Computed values

Task: estimate the hybrid DFT (HSE06) result for the Be-vacancy pair (Be_Ga–V_Ga) in GaN (gallium nitride) (charge-state-specific ground-state geometry) (remark: the pair may not be bound; not checked against measurements).
Answer: (2-/3-) triple acceptor level above the valence band 2.20 eV, pressure derivative of the (-2/-3) level position above the valence-band maximum 6 meV/GPa and pressure coefficient of the (-2/-3) transition level relative to the conduction band, as depth below the CBM 32 meV/GPa

Q: What does hybrid DFT (HSE06) give for a substitutional Nb dopant in Ge (germanium) (charge-state-specific ground-state geometry)?
A: The (0/1-) acceptor level above the valence band is 0.14 eV, the pressure derivative of the (0/-1) level position above the valence-band maximum is 7 meV/GPa and the pressure coefficient of the (0/-1) transition level relative to the conduction band, as depth below the CBM is 44 meV/GPa.

Task: estimate the DFT (r2SCAN) result for substitutional N on the O site in amorphous In-Zn-O (In:Zn = 2:1) (at an O site with original Zn–O bonds of 1.94 and 2.03 Å and In–O bonds of 2.19 and 2.20 Å) (remark: a learned potential made the glass; not checked against measurements, and a related check on crystals missed; one site in one model; in a larger cell the conduction band may take its electrons).
Answer: (1+/1-) transition level above the valence band 0.64 eV

Task: estimate the DFT (r2SCAN) result for O interstitial in amorphous In-Ga-Zn-O (In:Ga:Zn = 1:1:2) (site hosting a peroxide anion at net defect charge 0, cation–O distances 1.89 and 1.97 Å (both Ga) for one atom, 2.10 Å (Zn) and 2.14 Å (In) for the other) (remark: a learned potential made the glass; not checked against measurements, and a related check on crystals missed; one site in one model; includes a lasting rearrangement of the glass).
Answer: (0/2-) transition level above the valence band 0.33 eV

Task: estimate the hybrid DFT (HSE06) result for Ce on Ge's site in alpha-quartz GeO2 (P3121) (remark: less sure for a partly filled d or f shell; the host's gap may be too narrow; not checked against measurements).
Answer: (0/1-) acceptor level above the valence band 4.75 eV and (0/1-) acceptor level below the conduction band 0.83 eV

Q: What does hybrid DFT (HSE06) give for Si on Hf's site next to a vacancy of O in monoclinic HfO2 (P21/c) (on the O site with 3 Hf neighbours at a mean 2.08 Å, net spin 0 μB at charge -2 and 1 μB at charge -3, in a metastable form at charge -3) (remark: it has rearranged away from the named sites; one charge is never the lowest (negative U))?
A: The (2-/3-) triple acceptor level above the valence band is 5.46 eV and the (2-/3-) triple acceptor level below the conduction band is 0.26 eV.

Q: What does hybrid DFT (HSE06) give for the Hf-vacancy pair (Hf_In–V_Ga) in InGaZnO4 (IGZO) (P2/m) (ordered cations, on the In site with 6 O neighbours (mean 2.19 Å), spin 0 μB at q = +2 and 1 μB at q = +1, metastable configuration at q = +2 and +1) (remark: the same atoms are lower as another defect; the spin is unsure; may be a broken-symmetry spin state)?
A: The (2+/1+) double donor level above the valence band is 0.67 eV and the (2+/1+) double donor level below the conduction band is 2.35 eV.

Task: estimate the r²SCAN with HSE06 band edges result for Hf-site Co in HfZrO4 (HZO) (Cmmm) (remark: less sure for a partly filled d or f shell; the host's gap may be too narrow; this method missed its lab check).
Answer: (0/1-) acceptor level above the valence band 1.35 eV, (0/1-) acceptor level below the conduction band 3.95 eV, (1-/2-) double acceptor level above the valence band 2.07 eV, (1-/2-) double acceptor level below the conduction band 3.22 eV, (2-/3-) triple acceptor level above the valence band 4.71 eV and (2-/3-) triple acceptor level below the conduction band 0.59 eV

Q: What does r²SCAN with HSE06 band edges give for a Mn interstitial in orthorhombic lead zirconate (remark: a lower state may be missing; less sure for a partly filled d or f shell; a charge may not be stable; the host's gap is unsure)?
A: The (1-/4-) transition level above the valence band is 3.57 eV and the (1-/4-) transition level below the conduction band is 0.28 eV.

Q: What does hybrid DFT (HSE06) give for Os_Pt point defect in suspended monolayer 1T-PtS2 (remark: the defect holds the carrier little better than the perfect sheet does; such values missed their lab check)?
A: The (1-/2-) double acceptor level above the valence band is 3.19 eV, the (1-/2-) double acceptor level below the conduction band is -0.50 eV and the position of the -1/-2 defect transition level relative to E_vac is -3.83 eV.

Q: What does hybrid DFT (HSE06) give for Al-site Ir in AlInP2 (P-4m2) (remark: spin-orbit coupling matters here, and is left out; less sure for a partly filled d or f shell; a charge may not be stable; a lower state may be missing)?
A: The (2+/1+) double donor level above the valence band is 0.16 eV and the (2+/1+) double donor level below the conduction band is 2.10 eV.

Q: What does HSE06 + a hydrogenic model with r²SCAN's band mass give for Al-site Mg in Al3InP4 (P-43m) (alloy with an ordered atomic arrangement) (remark: not converged with the cell's size; the host's gap may be too narrow; not checked against measurements)?
A: The (0/1-) acceptor level above the valence band is 0.14 eV and the (0/1-) acceptor level below the conduction band is 2.26 eV.

Q: What does DD-r²SCAN give for the Al-C pair (Al_Si–C_N) in β-silicon nitride (charge-state-specific ground-state geometry) (remark: the pair may not be bound; its two charges lie on unlike sites or axes; not checked against measurements)?
A: The (0/1-) acceptor level above the valence band is 2.27 eV, the pressure derivative of the (0/-1) level position above the valence-band maximum is 19 meV/GPa and the pressure coefficient of the (0/-1) transition level relative to the conduction band, as depth below the CBM is -5 meV/GPa.

Task: estimate the hybrid DFT (HSE06) result for Sc-site Pd in bixbyite scandium oxide (substitutional site 8a, coordination number 6 with O ligands, mean bond length at the site 2.12 Å) (remark: less sure for a partly filled d or f shell; the host's gap may be too narrow).
Answer: (2-/3-) triple acceptor level above the valence band 4.60 eV and (2-/3-) triple acceptor level below the conduction band 1.11 eV

Task: estimate the r²SCAN with HSE06 band edges result for Mg-site Rh in tetragonal magnesium fluoride (remark: less sure for a partly filled d or f shell; an unsure finite-size correction; the carriers may be the host's own; a charge may not be stable; the host's gap may be too narrow).
Answer: (2+/1+) double donor level above the valence band 0.96 eV and (2+/1+) double donor level below the conduction band 8.51 eV

Task: estimate the hybrid DFT (HSE06) result for Zn-site Ir in MgSe4Zn3 (P-43m) (alloy with an ordered atomic arrangement) (remark: spin-orbit coupling matters here, and is left out; less sure for a partly filled d or f shell; the host's gap may be too narrow).
Answer: (1+/0) donor level above the valence band 0.82 eV, (1+/0) donor level below the conduction band 1.81 eV, (0/1-) acceptor level above the valence band 2.33 eV and (0/1-) acceptor level below the conduction band 0.30 eV

Task: estimate the G0W0@r²SCAN + r²SCAN relaxation energies result for an As interstitial in rhombohedral lanthanum aluminate (remark: a lower state may be missing; the guest may have taken a host atom's site; r2SCAN misplaces the host's 4f levels; an unsure finite-size correction; the host's gap may be too narrow; not converged with the cell's size; not checked against measurements).
Answer: (5+/3+) transition level above the valence band 1.69 eV

Task: estimate the DD-RSH-CAM result for Re on Ga's site in GaAl7N8 (Cm) (an ordered alloy) (remark: spin-orbit coupling matters here, and is left out; less sure for a partly filled d or f shell).
Answer: (1+/0) donor level above the valence band 3.73 eV, (1+/0) donor level below the conduction band 2.26 eV, (0/1-) acceptor level above the valence band 4.52 eV and (0/1-) acceptor level below the conduction band 1.47 eV

Task: estimate the PBEsol on r²SCAN geometries result for an added Ag atom in a-HfO2 (averaged over cells with only the lowest-energy site of each counted) (remark: not checked against measurements; a learned potential made the glass; an electronic state is unsure).
Answer: (1+/1-) transition level above the valence band 2.74 eV

Task: estimate the hybrid DFT (HSE06) result for Nb-site Re in B-niobium pentoxide (remark: spin-orbit coupling matters here, and is left out; less sure for a partly filled d or f shell; the host's gap is unsure).
Answer: (2+/1+) double donor level above the valence band 2.61 eV and (2+/1+) double donor level below the conduction band 1.47 eV

Q: What does HISS give for the C-vacancy pair (C_Si–V_Si) in 4H-silicon carbide (one Si(h) and one Si(k) site, total magnetic moment 2 μB in charge state 0 and 3 μB in charge state -1, metastable configuration for charge 0) (remark: may be a broken-symmetry spin state; the spin is unsure; this method missed its lab check)?
A: The (0/1-) acceptor level above the valence band is 1.79 eV and the (0/1-) acceptor level below the conduction band is 1.89 eV.

Task: estimate the r²SCAN+rVV10 on r²SCAN geometries result for an interstitial lanthanum impurity in amorphous hydrogenated silicon-rich nitride (SiN:H, 13% H) (averaged over cells with only the lowest-energy site of each counted) (remark: not checked against measurements; the glass is a bond-switching model).
Answer: (3+/1+) transition level above the valence band 0.22 eV

Q: What does DD-r²SCAN give for the N-H pair (N_O–H_i) in α-quartz silica (P3221) (total magnetic moment 1 μB for q = +1 and 0 μB for q = 0)?
A: The (1+/0) donor level above the valence band is 2.96 eV and the (1+/0) donor level below the conduction band is 7.62 eV.

Task: estimate the DD-RSH-CAM result for C-site Nb in Si2CN4 (silicon carbodiimide nitride) (Aea2) (remark: less sure for a partly filled d or f shell; the carriers may be the host's own; a charge may not be stable; this method missed its lab check).
Answer: (1-/3-) transition level above the valence band 5.43 eV and (1-/3-) transition level below the conduction band 2.03 eV